Calculated properties

a free-standing (100) film of 8 cation layers cut from tetragonal (P42/nmc) Hf0.5Zr0.5O2, indexed on a 3.6 × 3.6 × 5.2 Å cell, Hf and Zr in alternate planes, with 3 H2O taken up on each face per 37 Å² cell by r2SCAN on r2SCAN+rVV10 geometries (remark: the same calculation in r2SCAN+rVV10 missed its lab check; it may have no barrier to the lower form; only metastable) → surface energy per unit area (mean of both faces, relative to the crystal and free H2O at 0 K) -0.24 J m⁻²
a free-standing (111) film of 8 cation layers cut from cubic (Fm-3m) HfO2, bare, held to its symmetry by PBEsol on r2SCAN+rVV10 geometries (remark: not checked against measurements; keeps its phase only while its symmetry is held) → surface energy per unit area (mean of both faces) 1.04 J m⁻², ΔE_tot w.r.t. the bulk P21/c phase 382.0 meV per cation, abs. face-to-face vacuum-level offset 0.00 eV